Calculated properties

## amorphous InGaZnO4 generated with a cooling rate of 3 K/ps, O atom (neighbours Ga at 1.82 Å (which has 4 O), Zn at 2.04 Å (4 O), In at 2.15 Å (5 O); 4.0 Å from the defect) at an O vacancy (charge 0; the missing O was bonded to 2 In and 1 Zn; nearest metals Zn at 1.6 Å, In at 1.9 Å, In at 1.9 Å, Ga at 3.3 Å and Zn at 3.6 Å), 1 eV broadening, energies calibrated against the measured ZnO peak
LAK with a full core hole on r²SCAN geometries results
remark: such values missed their lab check; a learned potential made the glass
leading-edge position of the O K-edge XAS at σ_abs = 0.25 Mb: 531.98 eV
absorption-weighted mean photon energy ⟨E⟩ at the O K edge from 528 to 548 eV: 538.34 eV
energy position E_max of the only O K-edge XAS maximum: 535.2 eV